Calculated properties

PBEsol+DMFT gives TaTi3Mn8Al4 [No. 221] a theoretical band gap of 0.00 eV.
r²SCAN gives SrHg2InSb [No. 12] a formation energy of -0.45 eV per atom.
GGA-PBEsol gives a neutral missing Ga atom (V_Ga) in MnGa2SbO8 [No. 65] (24-atom supercell) a density of states within about 0.4 eV of the Fermi level of 0.480 states/eV per atom, a spin polarisation near the Fermi level of 32.87 %, a net spin moment of the cell of 1.454 μB and a largest spin moment on one atom of 1.075 μB.
r2SCAN+rVV10 gives the (110) surface of manganese pyroarsenate [No. 12] (t_film = 5.2 Å) (remark: not the ground state) an electron affinity of 4.29 eV.
HSE06 predicts that the (100) surface of Ba2ThAg2Se5 [No. 12] (t_film = 12.7 Å) has a mean distance to the nearest neighbour of 2.765 Å, a distance between the film's outermost nuclei of 10.71 Å and a shortest distance between two atoms of 2.605 Å.
r²SCAN gives the (010) surface of Sc3GaAlN5 [No. 44] (t_film = 4.4 Å) a surface energy of 1.07 J/m².
AM05 predicts that TiNb3CN3 [No. 221] has a density of states within about 0.4 eV of the Fermi level of 0.466 states/eV per atom.
r²SCAN gives In2Al2P3As [No. 8] a lattice constant a of 13.50 Å, a lattice constant b of 4.051 Å and a lattice constant c of 7.018 Å.
GGA-PBEsol predicts that the (100) surface of Sc4GeO8 [No. 12] (t_film = 15.1 Å) has an electron affinity of 5.03 eV.
GGA-PBEsol predicts that a (110)-oriented film of HgTl (ca. 11 Å thick, outermost mercury exchanged for zinc) has a mean distance to the nearest neighbour of 3.088 Å, a height between the outermost atoms of 7.760 Å and a distance from a replaced site to the nearest atom of the rest of the film of 2.980 Å.
LDA predicts that Pd substituting for Ir in TiFeIrGa [F-43m] (1 in 8) (remark: doubtful: the moment doesn't fit the electron count, so bands are partly filled on this k-mesh) has a net spin moment of the cell of 0.556 μB and a largest spin moment on one atom of 0.078 μB.
r2SCAN+rVV10 predicts that Sr2IrNiO6 [No. 87] has a largest spin moment on one atom of 1.774 μB.